{"formula": "B-Nb2O5", "sg": "C2/c", "case": "Zn on Nb's site", "xc": "r2SCAN", "Bader charge of the Zn atom (defect charge +3) [e]": 1.44, "Bader charge of the Zn atom (defect charge +2) [e]": 1.43, "Bader charge of the Zn atom (defect charge +1) [e]": 1.44, "Bader charge of the Zn atom (defect charge -3) [e]": 1.45}